| compound | case | theory | remark | formation energy in charge state -1 [eV] |
|---|---|---|---|---|
| one Cl atom replacing one O atom in amorphous Ga-Zn oxide (Ga:Zn atomic ratio 1:5) | O site originally coordinated by two Ga (1.80, 1.82 Å) and one Zn (1.96 Å), Fermi level at the CBM, referenced to ½Cl₂ and ½O₂ | HSE06 | a learned potential made the glass; not checked against measurements; one site in one model; the ion has left its site, so it's more like an interstitial near a neutral vacancy; includes a lasting rearrangement of the glass | 2.70 |